ScTi3Zn4 (P4/mmm) was studied in r2SCAN, where its elastic constant (C11) equals 214 GPa, its elastic constant (C12) equals 6.1 GPa, its elastic constant (C13) equals 89.4 GPa, its elastic constant (C33) equals 136 GPa, its elastic constant (C44) equals 93.7 GPa and its elastic constant (C66) equals 19.9 GPa.

monoclinic Bi2In2PtSe2 (C2/m) was studied in r²SCAN+rVV10, where its elastic constant (C46) equals -5.6 GPa.

Within r2SCAN, monoclinic As2Ba5O12S2 (Pm) is found to have an elastic constant (C11) of 89.2 GPa, an elastic constant (C12) of 41.8 GPa, an elastic constant (C13) of 33.9 GPa, an elastic constant (C22) of 104 GPa, an elastic constant (C23) of 42.2 GPa and an elastic constant (C33) of 89.2 GPa.

Within r2SCAN, Mn3Pd7 (C2/m) is found to have an elastic constant (C46) of 2.7 GPa.

Within r²SCAN+rVV10, BaTa2Se6 (P-31m) is found to have an elastic constant (C11) of 82.4 GPa, an elastic constant (C12) of 49.4 GPa, an elastic constant (C13) of 25.3 GPa, an elastic constant (C33) of 35.0 GPa, an elastic constant (C44) of 10.2 GPa and an elastic constant (C15) of 11.8 GPa.

monoclinic AsSbSe2Y4 (P2/m) was studied in r²SCAN+rVV10, where its elastic constant (C11) equals 138 GPa, its elastic constant (C12) equals 38.8 GPa, its elastic constant (C13) equals 55.1 GPa, its elastic constant (C22) equals 141 GPa, its elastic constant (C23) equals 56.5 GPa and its elastic constant (C33) equals 124 GPa.

Within r2SCAN, tetragonal AgCu2SbSe4 (I-42m) is found to have an elastic constant (C11) of 74.1 GPa, an elastic constant (C12) of 52.0 GPa, an elastic constant (C13) of 51.2 GPa, an elastic constant (C33) of 74.2 GPa, an elastic constant (C44) of 24.8 GPa and an elastic constant (C66) of 29.4 GPa.

rhombohedral Ga2Pd3S2 (R-3m) was studied in r2SCAN, where its elastic constant (C11) equals 114 GPa, its elastic constant (C12) equals 67.2 GPa, its elastic constant (C13) equals 64.6 GPa, its elastic constant (C33) equals 149 GPa, its elastic constant (C44) equals 34.2 GPa and its elastic constant (C14) equals -9.7 GPa.

Within r2SCAN, trigonal F6Mg2Sn (P-31m) is found to have an elastic constant (C11) of 128 GPa, an elastic constant (C12) of 62.3 GPa, an elastic constant (C13) of 58.1 GPa, an elastic constant (C33) of 84.3 GPa, an elastic constant (C44) of 34.4 GPa and an elastic constant (C15) of -12.2 GPa.

monoclinic AuPS2 (Cm) was studied in r²SCAN+rVV10, where its elastic constant (C44) equals 41.8 GPa, its elastic constant (C55) equals 21.9 GPa, its elastic constant (C66) equals 13.8 GPa, its elastic constant (C15) equals -6.2 GPa, its elastic constant (C25) equals -18.0 GPa and its elastic constant (C35) equals -14.2 GPa.

Within r2SCAN, orthorhombic MoTa3 (Pmma) is found to have an elastic constant (C44) of 74.1 GPa, an elastic constant (C55) of 80.6 GPa and an elastic constant (C66) of 49.7 GPa.

monoclinic Ag2In2Se6Si (Cc) was studied in r²SCAN+rVV10, where its elastic constant (C44) equals 16.9 GPa, its elastic constant (C55) equals 18.1 GPa, its elastic constant (C66) equals 17.2 GPa, its elastic constant (C15) equals -1.7 GPa, its elastic constant (C25) equals 0.0 GPa and its elastic constant (C35) equals -1.7 GPa.

rhombohedral Ba3O12Sb2SrY2 (R3) was studied in r2SCAN, where its elastic constant (C11) equals 229 GPa, its elastic constant (C12) equals 107 GPa, its elastic constant (C13) equals 93.6 GPa, its elastic constant (C33) equals 230 GPa, its elastic constant (C44) equals 71.6 GPa and its elastic constant (C14) equals -1.2 GPa.

monoclinic C4H4MnN8O2 (P2_1/c) was studied in r²SCAN+rVV10, where its elastic constant (C46) equals -4.8 GPa.

monoclinic O8Sn3Sr2 (C2/m) was studied in r2SCAN, where its elastic constant (C46) equals -2.7 GPa.

Within r2SCAN, CaZn2Al4 (Cmmm) is found to have an elastic constant (C44) of 39.6 GPa, an elastic constant (C55) of 40.5 GPa and an elastic constant (C66) of 34.6 GPa.